{"formula": "CuSi2Zr", "sg": "#129", "case": "Hf_Zr, 12.5% Hf", "xc": "LAK", "density of states within about 0.4 eV of the Fermi level [states/eV per atom]": 0.363}
{"formula": "Nb2SSe7W2", "sg": "#6", "xc": "GFN1-xTB (tight binding)", "density of states within about 0.4 eV of the Fermi level [states/eV per atom]": 0.532, "shear modulus (Hill average) [GPa]": 20.87, "Young's modulus (Hill average) [GPa]": 55.53, "Poisson's ratio (Hill average)": 0.330}
{"formula": "GaHf2Zr", "sg": "#25", "xc": "r2SCAN", "density of states within about 0.4 eV of the Fermi level [states/eV per atom]": 0.872}
{"formula": "InLiO", "sg": "#123", "case": "Zn_In, under -1.5% of biaxial strain in the (001) plane (on the ordered crystal's own axes), 1 in 8", "xc": "PBEsol", "density of states within about 0.4 eV of the Fermi level [states/eV per atom]": 0.172}
{"formula": "RuCuAl4", "sg": "P4/mmm", "case": "Pt substituting for Cu, 25% Pt", "xc": "LDA", "density of states within about 0.4 eV of the Fermi level [states/eV per atom]": 0.369}
{"formula": "HfSi8Ti2Zr", "sg": "#8", "case": "neutral Hf_i, 24-atom cell", "xc": "vdW-DF-cx", "remark": "doubtful: a label or description may not fit the structure that was computed", "density of states within about 0.4 eV of the Fermi level [states/eV per atom]": 0.443}
{"formula": "hexagonal B2Ta", "case": "under +0.75% of biaxial strain in the (0001) plane", "xc": "TPSS", "density of states within about 0.4 eV of the Fermi level [states/eV per atom]": 0.327}
{"formula": "orthorhombic PtSi", "sg": "#62", "xc": "PBEsol", "density of states within about 0.4 eV of the Fermi level [states/eV per atom]": 0.244}
{"formula": "Mo3VS2Te6", "sg": "Pmm2", "xc": "LDA", "remark": "doubtful: the average over energy may be far from the value at the Fermi level itself, and can even change the other way", "density of states within about 0.4 eV of the Fermi level [states/eV per atom]": 0.342}
{"formula": "CoCu4Ni", "sg": "#166", "xc": "PBE", "density of states within about 0.4 eV of the Fermi level [states/eV per atom]": 1.049, "spin polarisation near the Fermi level [%]": -43.88, "largest spin moment on one atom [μB]": 1.621}
{"formula": "TaNbN", "sg": "P4/nmm", "case": "O substituting for N, 1 in 8", "xc": "PBEsol", "density of states within about 0.4 eV of the Fermi level [states/eV per atom]": 0.568}
{"formula": "A15 Nb3Pb", "xc": "r2SCAN", "density of states within about 0.4 eV of the Fermi level [states/eV per atom]": 1.084}
{"formula": "gamma-FeH2Ti", "sg": "#65", "xc": "r2SCAN", "remark": "doubtful", "density of states within about 0.4 eV of the Fermi level [states/eV per atom]": 0.610}
{"formula": "TaPtS3Se", "case": "sheet", "xc": "revPBE", "density of states within about 0.4 eV of the Fermi level [states/eV per atom]": 0.467}
{"formula": "TaW3Si8", "sg": "P4/mmm", "case": "Nb substituting for W (site 2 of 2), 1 in 6", "xc": "LDA (VWN)", "density of states within about 0.4 eV of the Fermi level [states/eV per atom]": 0.231}
{"formula": "HfIr3", "sg": "#221", "xc": "PBE", "density of states within about 0.4 eV of the Fermi level [states/eV per atom]": 0.717}